First-principles data

[ωB97M-V/SMD//B3LYP-D4] reaction of F⁻(aq) with the low-k SiOCH model cluster Si(CH3)(OH)2-OSiH3 that breaks the Si–O bond, 2 additional explicit H₂O, etchant at 1 mol L⁻¹, associative reaction path (remark: this method missed its lab check): ΔE_elec of the reactant complex vs. separated reactants = -60.2 kJ mol⁻¹, electronic energy of the first transition state (Si-F bond formation) relative to the separated reactants = -26.6 kJ mol⁻¹, electronic energy ΔE of the addition intermediate referenced to the free reactants = -42.4 kJ mol⁻¹, relative electronic energy of TS2 (Si-O scission, separated reactants as zero) = -17.9 kJ mol⁻¹, electronic energy change from the isolated reactants to the product complex = -37.8 kJ mol⁻¹
[ωB97M-V/SMD//B3LYP-D4] neutral Si–N hydrolysis of Si(NH2)3-NH2 (Si3N4 cluster model) in water, 1 extra explicit H2O, pure water, associative mechanism (remark: this method missed its lab check): ΔE_elec of the reactant complex vs. separated reactants = -33.6 kJ mol⁻¹, electronic energy of the first transition structure (Si–O formation accompanied by 2 H transfers) measured from the reactants at infinite separation = 44.3 kJ mol⁻¹, electronic energy ΔE of the addition intermediate referenced to the free reactants = -57.7 kJ mol⁻¹, relative electronic energy of TS2 (Si-N scission, separated reactants as zero) = -44.2 kJ mol⁻¹, electronic energy change from the isolated reactants to the product complex = -79.5 kJ mol⁻¹
[ωB97M-V/SMD//B3LYP-D4] Si–N bond cleavage by aqueous HF2⁻ in the silicon nitride cluster model Si(OH)3-NH2, 1 extra explicit H2O, 1 M etchant, associative mechanism (remark: this method missed its lab check; with so few waters the separated reactants lie too high, so the etchant seems too reactive): ΔE_elec of the reactant complex vs. separated reactants = -53.9 kJ mol⁻¹, relative electronic energy of TS1 (Si–F formation and H transfer, separated reactants set to zero) = -17.2 kJ mol⁻¹, electronic energy of the first intermediate (adduct) relative to the separated reactants = -44.0 kJ mol⁻¹, electronic energy of TS2 (2 H transfers) relative to the separated reactants = -20.5 kJ mol⁻¹, electronic energy of the addition intermediate Int2 relative to the separated-reactant asymptote = -95.6 kJ mol⁻¹, electronic energy of TS3 (Si-N bond cleavage) relative to the separated reactants = -83.1 kJ mol⁻¹
[ωB97M-V/SMD//B3LYP-D4] the aqueous oxidation of the Si-Si bond of Si(SiH3)3-SiH3 (a cluster model of silicon) by peracetic acid with HF, 3 further explicit waters, etchant at 1 mol/L, its parts already together, multistep oxidation (remark: this method missed its lab check): ΔE_elec of the reactant complex vs. separated reactants = -30.9 kJ mol⁻¹, relative electronic energy of TS1 (Si–O formation and H transfer, separated reactants set to zero) = 57.3 kJ mol⁻¹, electronic energy of the intact-bond intermediate relative to the reactant asymptote = 40.4 kJ mol⁻¹, electronic energy of transition state 2 with respect to the isolated reactants, Si-O formation, Si-Si cleavage, O-O cleavage and H transfer = 53.6 kJ mol⁻¹, electronic energy change from the isolated reactants to the product complex = -507.6 kJ mol⁻¹
[ωB97M-V/SMD//B3LYP-D4] HF2⁻-induced rupture of the Ge–Ge bond in the model germanium cluster GeH(OH)2-GeH3 in water with NH4⁺ present, extra explicit H2O: 3, etchant: 1 mol/L, preassociated, mechanism: associative (remark: this method missed its lab check): ΔE_elec of the reactant complex vs. separated reactants = -50.5 kJ mol⁻¹, electronic energy of the first transition state (Ge-F bond formation) relative to the separated reactants = -11.8 kJ mol⁻¹, electronic energy of the first intermediate (adduct) relative to the separated reactants = -23.5 kJ mol⁻¹, electronic energy at the second saddle point (breaking Ge···Ge bond) with the separated reactants taken as zero = 72.8 kJ mol⁻¹, electronic energy of IM2 (bond cleaved, new group attached to the centre) with respect to the isolated reactants = 62.3 kJ mol⁻¹, electronic energy of TS3 (H transfer) relative to the separated reactants = 73.1 kJ mol⁻¹
[ωB97M-V/SMD//B3LYP-D4] the aqueous cleavage of the Ge-O bond of Ge(OH)3-OSiH3 (a cluster model of SiGe's oxide) by HF, 2 further explicit waters, etchant at 1 mol/L, associative path (remark: this method missed its lab check): ΔE_elec of the reactant complex vs. separated reactants = -36.4 kJ mol⁻¹, relative electronic energy of TS1 (Ge–F formation and H transfer, separated reactants set to zero) = -24.5 kJ mol⁻¹, electronic energy of the first intermediate (adduct) relative to the separated reactants = -42.2 kJ mol⁻¹, electronic energy of the hydrogen-transfer transition state (TS2) referenced to the infinitely separated reactants = -41.9 kJ mol⁻¹, electronic energy of the addition intermediate Int2 relative to the separated-reactant asymptote = -47.5 kJ mol⁻¹, electronic energy of TS3 (Ge-O bond cleavage) relative to the separated reactants = -33.2 kJ mol⁻¹
[ωB97M-V/SMD//B3LYP-D4] aqueous-phase oxidation of SiF2-Si at its Si-Si bond (edge site, H-passivated Si10 cluster, (100) model) by H2O2 with HF, 3 extra explicit H2O, preassociated etchant at 1 mol/L, multistep oxidation (remark: this method missed its lab check): ΔE_elec of the reactant complex vs. separated reactants = -27.9 kJ mol⁻¹, relative electronic energy of TS1 (Si–O formation and H transfer, separated reactants set to zero) = -13.4 kJ mol⁻¹, electronic energy ΔE of the addition intermediate referenced to the free reactants = -23.8 kJ mol⁻¹, electronic energy of transition state 2 with respect to the isolated reactants, Si-O formation, Si-Si cleavage, O-O cleavage and H transfer = 2.0 kJ mol⁻¹, electronic energy change from the isolated reactants to the product complex = -584.3 kJ mol⁻¹
[ωB97M-V/SMD//B3LYP-D4] HF2⁻-mediated cleavage of the Si(CH3)2-O Si-O bond in ring Si(CH3)2O(SiH2O) (low-k organosilicate cluster model), in water, 3 additional explicit H₂O, etchant at 1 mol L⁻¹, associative reaction path (remark: this method missed its lab check): ΔE_elec of the reactant complex vs. separated reactants = -26.4 kJ mol⁻¹, relative electronic energy of TS1 (Si–F formation and H transfer, separated reactants set to zero) = -24.8 kJ mol⁻¹, electronic energy ΔE of the addition intermediate referenced to the free reactants = -53.3 kJ mol⁻¹, electronic energy change from the isolated reactants to the product complex = -141.1 kJ mol⁻¹
[ωB97M-V/SMD//B3LYP-D4] HF2⁻ attack on the Si-Si bond of Si(OH)3-SiH2BH3⁻ in water (cluster model of B-doped silicon), 3 additional explicit H₂O, etchant at 1 mol L⁻¹, associative reaction path (remark: this method missed its lab check; continuum solvation is poor at so high a charge): ΔE_elec of the reactant complex vs. separated reactants = -56.3 kJ mol⁻¹, electronic energy of the first transition state (Si-F bond formation) relative to the separated reactants = -8.9 kJ mol⁻¹, electronic energy ΔE of the addition intermediate referenced to the free reactants = -24.2 kJ mol⁻¹, second-TS electronic energy referenced to the separated reactants, Si-Si breaks and H transfer = 52.2 kJ mol⁻¹, electronic energy change from the isolated reactants to the product complex = -178.9 kJ mol⁻¹
[ωB97M-V/SMD//B3LYP-D4] aqueous cleavage of the In-O bond of In(OH)2(H2O)-OZn(OH)(H2O)2 (a cluster model of an oxide of In, Ga, Zn or Sn, such as IGZO or ITO) by acid hydrolysis with H3O⁺, extra explicit H2O: 3, etchant: 1 mol/L, reaction type: hydrolysis (remark: this method missed its lab check; includes the metal's uptake of water; the metal may hold too few waters; forms with a further bridge, which can be much lower, were left out): ΔE_elec of the reactant complex vs. separated reactants = -136.9 kJ mol⁻¹, electronic energy of the transition state relative to the separated reactants (In-O breaks and H transfer) = -100.7 kJ/mol
[ωB97M-V/SMD//B3LYP-D4] SiH2-Si + NH2O⁻ reaction in water (Si–Si cleavage, (100)-like edge of the H-capped Si10 cage), 3 additional explicit H₂O, etchant at 1 mol L⁻¹, associative reaction path (remark: this method missed its lab check): ΔE_elec of the reactant complex vs. separated reactants = -39.7 kJ mol⁻¹, electronic energy of the first transition state (Si-O bond formation) relative to the separated reactants = -42.7 kJ mol⁻¹, electronic energy of the first intermediate (adduct) relative to the separated reactants = -59.0 kJ mol⁻¹, electronic energy at the second saddle point (breaking Si···Si bond) with the separated reactants taken as zero = -23.1 kJ mol⁻¹, electronic energy of IM2 (bond cleaved, new group attached to the centre) with respect to the isolated reactants = -49.9 kJ mol⁻¹, ΔE(INT3) from separated reactants, cleaved bond and new group on the center = -25.7 kJ mol⁻¹
[ωB97M-V/SMD//B3LYP-D4] the aqueous cleavage of the Sn-O bond of Sn(OH)F2-OSn(OH)3 (a cluster model of SnO2) by F⁻, 3 further explicit waters, etchant at 1 mol/L, a path on which the metal first binds the new group (remark: this method missed its lab check; includes the metal's uptake of water; the metal may hold too few waters; forms with a further bridge, which can be much lower, were left out): ΔE_elec of the reactant complex vs. separated reactants = -212.8 kJ mol⁻¹, electronic energy, with respect to the isolated reactants, of the intermediate with the bond unbroken and a new group other than H2O bound to the metal centre = -262.7 kJ mol⁻¹, relative electronic energy of TS2 (Sn-O scission, separated reactants as zero) = -194.6 kJ mol⁻¹, electronic energy change from the isolated reactants to the product complex = -220.3 kJ mol⁻¹
[ωB97M-V/SMD//B3LYP-D4] the aqueous cleavage of the Cd-S bond of Cd(OH)(H2O)2-SH (a cluster model of CdS) by HCl, 3 further explicit waters, etchant at 1 mol/L, its parts already together, a path on which the metal first binds the new group (remark: this method missed its lab check; includes the metal's uptake of water; the metal may hold too few waters): ΔE_elec of the reactant complex vs. separated reactants = -149.1 kJ mol⁻¹, electronic energy of the first transition state (Cd-Cl bond formation) relative to the separated reactants = -138.4 kJ mol⁻¹, electronic energy, with respect to the isolated reactants, of the intermediate with the bond unbroken and a new group other than H2O bound to the metal centre = -166.8 kJ mol⁻¹, relative electronic energy of TS2 (Cd-S scission, separated reactants as zero) = -105.9 kJ mol⁻¹, electronic energy change from the isolated reactants to the product complex = -112.3 kJ mol⁻¹
[ωB97M-V/SMD//B3LYP-D4] the aqueous cleavage of the Si-O bond of Si(CH3)(OH)2-OSiH3 (a cluster model of a low-k organosilicate) by water (helped by acetic acid), 3 further explicit waters, etchant at 1 mol/L, associative path (remark: this method missed its lab check): ΔE_elec of the reactant complex vs. separated reactants = -47.9 kJ mol⁻¹, electronic energy of the first transition state (Si-O bond formation) relative to the separated reactants = 3.7 kJ mol⁻¹, electronic energy ΔE of the addition intermediate referenced to the free reactants = -0.8 kJ mol⁻¹, electronic energy change from the separated reactants to the second transition state, in which the Si–O bond is cleaved and 2 H transfers take place = 37.6 kJ mol⁻¹, electronic energy change from the isolated reactants to the product complex = -37.5 kJ mol⁻¹
[ωB97M-V/SMD//B3LYP-D4] Ge–H bond of Ge(SiH3)3–H, a SiGe cluster model, cleaved by HF with H3O⁺ in water, 3 extra explicit H2O, [preassociated etchant] = 1 M, direct route, no adduct (remark: this method missed its lab check): ΔE_elec of the reactant complex vs. separated reactants = -21.0 kJ mol⁻¹, E_rel(TS) vs. separated reactants, Ge-F forming, Ge-H breaking, 3 H transferred = 87.8 kJ mol⁻¹, electronic energy change from the isolated reactants to the product complex = -16.6 kJ mol⁻¹
[ωB97M-V/SMD//B3LYP-D4] Si-O bond breaking by H3PO4(aq) in SiO2 modeled as a SiF3-OSiH3 cluster, 1 extra explicit H2O, 1 M etchant, associative mechanism (remark: this method missed its lab check): ΔE_elec of the reactant complex vs. separated reactants = -33.0 kJ mol⁻¹, electronic energy of the first transition state (Si-O bond formation) relative to the separated reactants = -35.1 kJ mol⁻¹, electronic energy of the first intermediate (adduct) relative to the separated reactants = -46.7 kJ mol⁻¹, electronic energy of TS2 (Si–O bond formation) relative to separated reactants = -31.2 kJ mol⁻¹, electronic energy of the addition intermediate Int2 relative to the separated-reactant asymptote = -38.7 kJ mol⁻¹, electronic energy of TS3 (H transfer) relative to the separated reactants = -30.1 kJ mol⁻¹